{"formula": "monoclinic AgAuC2N2S2", "sg": "#9", "xc": "AM05", "remark": "doubtful: it includes the strain energy of another functional's geometry", "enthalpy of mixing ΔH_mix from the C2/c end members AgCNS and AuCNS [meV atom⁻¹]": 0.602}